Calculated properties

PBEsol gives Pm2YSi2 (P4/mbm) (compare: mixture) (remark: 4f moments left out) a largest moment on an atom in PBEsol of 0.00 μB.